Crystal; Space group; System; Functional; Remark; Result
O in place of one Si atom 4.4 Å below the Si-terminated C54-TiSi2(111) surface; -; axes a < b < c, O relaxes off the site; r2SCAN+rVV10 on rescaled rev-vdW-DF2 geometries; "the same calculation in rev-vdW-DF2 missed its lab check on pure metals; the clean surface is partly reconstructed"; ΔE for host + H₂O(g) → host with O replacing one Si + H₂(g) + Si(s) 1.62 eV
Si substituting for Ti at the coincidence interface of C54 TiSi2(001) with Ti-terminated TiN(111); -; one antisite atom per 1.38 nm², matched at 7:19 surface cells, rotated by 4.2°, TiN strained by -3.1% and -3.6%, with a the shortest axis and c the longest; DFT (PBEsol); "the same calculation in r2SCAN missed its lab check; an idealized interface, with no sites tried inside the TiN; the host has moments that may be an artifact; the interface was relaxed in a higher electronic state; the conductor would break within itself first"; Rice–Wang change in the work of separation per antisite atom on the TiSi₂ fracture surface (negative if embrittling) -0.05 eV
copper dialuminide; I4/mcm; freestanding 2.9 nm (100) film, 29 atomic layers, both faces Al-terminated and cut 1.09 Å above the next Al layer, 300 K, current along [001], by projection on atomic spheres; r2SCAN meta-GGA; -; "G_layer/G_total (ballistic, layer 7 from the top, Al) 2.4 %; G_layer/G_total (ballistic, layer 8 from the top, Al) 2.3 %; G_layer/G_total (ballistic, layer 9 from the top, Cu) 6.0 %; G_layer/G_total (ballistic, layer 10 from the top, Al) 2.4 %; G_layer/G_total (ballistic, layer 11 from the top, Al) 2.4 %; G_layer/G_total (ballistic, layer 12 from the top, Cu) 5.9 %"
amorphous In-Ga-Zn oxide (In:Ga:Zn = 3:2:1); -; "In atom (bonded to 5 O; to 6 O without the defect; 2.59 Å from the defect) at an O vacancy (charge +2; the missing O was bonded to 4 In; nearest metals In at 2.4 Å, In at 2.6 Å, In at 2.6 Å, In at 2.7 Å and Ga at 3.8 Å)"; r2SCAN meta-GGA; "such values missed their lab check, which had only other elements; a learned potential made the glass"; "¹¹⁵In nuclear quadrupole coupling constant (C_Q) -317 MHz; η (EFG) 0.34"
low quartz (silicon dioxide); -; K–Ge complex (Kᵢ–Ge_Si), charge +1, atom: Ge with 4 O at 1.72 to 1.76 Å, part of the defect; HSE06 ΔSCF on r2SCAN geometries; such values missed their lab check; Ge 2p binding energy minus that of germanium substituting for silicon in charge state 0 1.07 eV
first transition state in the aqueous cleavage of the Si-Si bond of SiH2-Si on an edge of a ten-atom cage cut from silicon and capped with H, as on a (100) face (a cluster model of silicon) by F⁻; -; "3 further explicit waters, etchant at 1 mol/L, direct path with no adduct; at this point: Si-F forms and Si-Si breaks"; ωB97M-V/SMD//B3LYP-D4; -; "Wiberg bond index (WBI) for the Si-Si bond to the departing group 0.24; IAO charge on the central Si atom 0.82 e; net atomic charge of the leaving Si from IAO population analysis -0.34 e; Wiberg bond order of the Si–F bond being formed 0.54"
Cu_2 on TiN(111):F, with F in all sites of the next N layer; -; lowest form found, unreacted with the surface; DFT (PBEsol); "the same calculation in r2SCAN+rVV10 missed its lab check; an idealized termination"; "energy gain per atom on clustering of isolated adatoms (positive if clustering is favorable) 1.30 eV; detachment energy of one atom to an isolated adatom 2.61 eV; E_form per atom (vs. bulk metal) 2.70 eV; binding energy per atom relative to free atoms (positive = bound) 1.37 eV"
antipolar Pbca phase of HfO₂ with Sr substituted on 3.12% of the cation sites and 1.56% of the O sites vacant for charge compensation; -; clamped to the polar phase's (111) plane at -3% biaxial strain, in its own lowest orientation, one quasi-random Hf31SrO63 cell; r2SCAN+rVV10; -; "effective coordination number of Sr 6.0; d_mean(Sr), bond length 2.427 Å; effective coordination number of Hf 6.7; d_mean(Hf), bond length 2.109 Å; effective coordination number of O 3.4; d_mean(O), bond length 2.110 Å"
3C-gallium(III) phosphide; -; vacant P site, charge 0, spin 1/2, about Cs symmetry, nucleus: Ga with 4 P at 2.36 to 2.37 Å, 3.92 Å from the atom with the most spin, mean of 2 alike; HSE06 hybrid DFT; "this charge is never the stable one; the isotropic part lacks core polarization"; "isotropic hf interaction constant a of ⁶⁹Ga 59.3 MHz; ⁶⁹Ga anisotropic hyperfine parameter b (A∥ = a + 2b) 3.52 MHz"
the gas-phase dissociative ionization e⁻ + SnH3Cl → SnH2Cl⁺ + H + 2 e⁻; -; -; r2SCAN-D4//ωB97X-D3(BJ); not checked against measurements; thermochemical onset at 0 K 10.96 eV
lanthanum(III) oxide; P3̄m1; A-type structure, in tension along [10-10], other stresses relaxed; r2SCAN meta-GGA; -; "relative change in volume ΔV/V0 under 1% tensile strain 0.2 %; relative change in volume ΔV/V0 under 2.5% tensile strain 0.5 %; relative change in volume ΔV/V0 under 5% tensile strain 1.2 %; relative change in volume ΔV/V0 under 7.5% tensile strain 2.1 %; relative change in volume ΔV/V0 under 10% tensile strain 3.2 %; relative change in volume ΔV/V0 under 12.5% tensile strain 4.4 %"
the reaction CH2CHCHCO* → CHCHCHCO* + H* on Rh(211); -; -; RPBE//rev-vdW-DF2; -; "transition-state energy relative to the adsorbed reactant 0.82 eV; transition-state energy referenced to the vapor-phase reactant -0.81 eV"
clean RuAl(110) slab; -; "Si atom (in ISi; bonded to I, and to 2 Ru of the surface) of reacted SiI4 (split into ISi (on Ru) and 3 × I (on Ru)), coverage 1.00 per nm²"; PBEsol ΔSCF on r2SCAN+rVV10 geometries; "its lab check passed, but had no case like this; other products may be lower"; Si 2p3/2 BE (vs. EF, one-point calibration to experiment) 99.74 eV
amorphous In-Ga-Zn-O (In:Ga:Zn = 1:1:4); -; "O atom (bonded to 2 In and 2 Zn; 3.00 Å from the defect) at an O vacancy (charge 0; the missing O was bonded to 4 Zn; nearest metals Zn at 1.7 Å, Zn at 1.8 Å, Zn at 2.0 Å, Zn at 2.1 Å and Zn at 2.8 Å)"; HSE06 on r2SCAN geometries; "such values missed their lab check; a learned potential made the glass"; nuclear quadrupole coupling constant C_Q of ¹⁷O 3.27 MHz
N_O in amorphous In-Ga oxide (In:Ga = 1:2); -; at an O site originally bonded to Ga at 1.78 Å, In at 2.05 Å, In at 2.12 Å, Fermi level at the conduction band minimum, against ½N2 and ½O2; r2SCAN meta-GGA; "a learned potential made the glass; not checked against measurements, and a related check on crystals missed; one site in one model; includes a lasting rearrangement of the glass; the holes would rather be in the valence band"; formation energy in charge state +1 6.39 eV
Si dangling bond (backed by two Si and one O) with P in place of the Si near the interface of Al2O3 on Si(001); -; 0.6 Å into the Si from interface 2, the lower (001) face of Si against Al2O3; HSE06 hybrid DFT; "one site in one model; not checked against measurements"; passivation reaction energy (negative if exothermic) exchanging atoms with black P and Si (Fermi level at mid-gap of Si) -0.77 eV
clean Ru(0001) surface; -; "HfCl4 adsorbed on a full inhibitor layer of pentanenitrile (bound by BuCN → C5H8N* + ½ H2; 2.5 per nm²), less one molecule per cell,, 1.57 nm² cell"; transition-state theory on optB88-vdW//r2SCAN+rVV10; "not checked against measurements; with estimated vibrations"; "Arrhenius desorption activation energy of the intact molecule at 250 °C 3.07 eV; base-10 logarithm of the rate constant for desorption of the intact molecule in s⁻¹ at 150 °C -19.0; base-10 logarithm of the rate constant for desorption of the intact molecule in s⁻¹ at 250 °C -12.0; base-10 logarithm of the rate constant for desorption of the intact molecule in s⁻¹ at 350 °C -7.3"
magnesia; Fm3̄m; C-for-O substitution, charge 0, spin 1, about D3d symmetry, nucleus: Mg with 5 O at 2.04 to 2.14 Å and 1 C at 2.18 Å, 2.18 Å from the atom with the most spin, mean of 6 alike; r2SCAN on HSE06 geometries; the isotropic part lacks core polarization; "isotropic hyperfine constant a(²⁵Mg) -3.42 MHz; b(²⁵Mg) = (A∥ − a)/2 -1.01 MHz"
C2H2 adsorbed on Ni-terminated δ-Ni2Si(100) (axes b < a < c); -; -; rev-vdW-DF2; this method missed its lab check; "surface binding energy of the adsorbate, Eb (negative if bound) -2.09 eV; ΔE_form (ref. CH₄(g) and H₂(g)) 2.42 eV"
amorphous In-Ga-Zn-O (In:Ga:Zn = 4:1:1); -; "In atom (bonded to 6 O; 3.97 Å from the defect) at an O vacancy holding two H (charge 0; as two H on metals; the missing O was bonded to 3 In and 1 Ga; nearest metals In at 2.2 Å, In at 2.2 Å, In at 2.2 Å, Ga at 2.3 Å and In at 3.1 Å)"; r2SCAN meta-GGA; "such values missed their lab check, which had only other elements; a learned potential made the glass; the sign means little, as η is near 1"; "¹¹⁵In nuclear quadrupole coupling constant (C_Q) 311 MHz; η (EFG) 0.95"
the gas-phase reaction Al(iPr-amd)(C2H5)2 → Al(CH3CH(CH3)NC(CH2)NCH(CH3)CH3)(C2H5) + C2H6; -; iPr-amd: N,N'-diisopropylacetamidinate; r2SCAN+rVV10//PBE0-D3(BJ); the same calculation in ωB97M-V missed its lab check on main-group barriers; enthalpy barrier at 298 K for one step 232.9 kJ/mol
amorphous In-Ga-Zn-O (In:Ga:Zn = 2:1:1); -; O atom (bonded to 3 In at 2.00 to 2.11 Å), defect-free, quenched sample 5; LAK on r2SCAN geometries; "such values missed their lab check; a learned potential made the glass"; nuclear quadrupole coupling constant C_Q of ¹⁷O 4.27 MHz
SiH₃SiH₂SiH₂/CoSi₂(111) (Si termination, CH₂CHCH₂ precoverage 6.3 nm⁻²); -; 1.12 nm² cell; rev-vdW-DF2; "this method missed its lab check on clean surfaces; the surface itself rearranges; the layer rearranges into a higher form than its reference, and a lower one may exist; an adsorbed state may be short-lived; a pose with a barely broken bond is lower; the search may have missed a lower arrangement of the layer"; coverage-induced change in adsorption energy from the clean surface (positive if weaker) 1.94 eV
third transition state in the aqueous cleavage of the Si-H bond of Si(OSiH3)3-H (a cluster model of silicon's native oxide) by H2F3⁻; -; "3 further explicit waters, etchant at 1 mol/L, associative path; at this point: Si-H breaks and 3 H transfers"; ωB97M-V/SMD//B3LYP-D4; -; "WBI(Si–H_leaving) 0.31; IAO charge on the central Si atom 1.81 e; net atomic charge of the leaving H from IAO population analysis -0.24 e"
gas-phase reaction CH2CHCHCCCH2 → CH2CCCHCCH + H2; -; -; ωB97M(2)//PBE0-D3(BJ); not checked against measurements; reaction enthalpy at 298 K 187.7 kJ/mol
gaseous VCl3(SH); -; name: trichloro(sulfanyl)vanadium; ωB97M-V without VV10//ωB97X-D3(BJ); -; permanent electric dipole moment 1.41 D
rutile TiO₂ supercell (16 formula units) containing 1 oxygen vacancy and 2 Al substituting for Ti; -; lowest arrangement found, (101) film strained 50% of the way to the lattice of IrO2, space group Cm, the ideal rutile cell's axes; DFT-LDA; "not checked against measurements; the rutile cell can't hold a distortion that may lower it; functionals give different space groups; for one orientation of the dopants; the cell is polar, so this may be a frozen ferroelectric's response; undoped rutile TiO2 comes out much too soft; includes local shifts around the defects"; P_ionic from formal oxidation states 7.9 μC/cm²
N_O in amorphous Ga-Zn oxide (Ga:Zn = 1:2); -; at an O site originally bonded to Ga at 1.83 Å, Ga at 1.85 Å, Zn at 1.99 Å; r2SCAN meta-GGA; "a learned potential made the glass; not checked against measurements, and a related check on crystals missed; one site in one model"; "energy change on filling the oxygen vacancy from ½N₂ (charge 0 before and -1 after, Fermi level at the conduction band edge, negative if favourable) -0.47 eV; energy change on filling the oxygen vacancy from ½N₂ (charge +2 before and -1 after, Fermi level at the conduction band edge, negative if favourable) -1.50 eV"
β-silicon nitride; -; vacant N site, charge 0, spin 1/2, on the N site with 3 Si at a mean 1.73 Å, about Cs symmetry, nucleus: Si with 3 N at 1.76 to 1.80 Å, 3.02 Å from the atom with the most spin; HSE06 hybrid DFT; the isotropic part lacks core polarization; "weakest principal silicon-29 hyperfine coupling -147 MHz; median-magnitude eigenvalue of A(²⁹Si) -151 MHz; largest-magnitude principal value of the ²⁹Si hyperfine tensor -184 MHz"
elemental silver; Fm3̄m; Pb_Ag at the (111) intrinsic stacking fault; RPBE on rescaled r2SCAN geometries (VASP); not checked against measurements; E_seg at the site nearest the fault plane, negative for binding -0.021 eV
gas-phase reaction MoEt6 + NH3 → MoEt5(NH2) + C2H6; -; -; PBE0-D3(BJ); "not checked against measurements; the barrier from the reactants' complex may be much higher"; "ΔH‡ (298 K), one step, relative to separated reactants 88.5 kJ/mol; entropy change from separated reactants to the transition state of one step (298 K, 1 bar) -155 J/(mol K)"
gaseous CCl; -; name: chloromethylidyne radical; ωB97X-D3(BJ); -; C–Cl interatomic distance 1.644 Å